DFT results

1. hydrogen-passivated silicon (001) surface with 2×1 periodicity, reaction H* + H* → H2(g) (recombinative desorption) at facing atoms of two dimer rows (Si-H and Si-H), in-plane supercell area 2.36 nm²: r2SCAN+rVV10 (remark: this method missed its lab check on barriers) activation barrier 2.63 eV, backward barrier from the adsorbed products 0.32 eV
2. OH-terminated α-cristobalite SiO<sub>2</sub>(101), 4.9 single SiOH/nm², reaction O-H* + HfCp2Cl2 → O-Hf(C5H5)2Cl* + HCl (first ligand exchange), in-plane supercell area 1.63 nm²: ωB97M-V//r2SCAN+rVV10 (remark: r2SCAN+rVV10 missed its lab check on barriers) energy barrier measured from the adsorbed state 0.50 eV, transition state energy with respect to the isolated reactants -0.44 eV, backward barrier from the adsorbed products 0.35 eV, overall activation energy, largest rise from any state to a later one, with desorption included 0.59 eV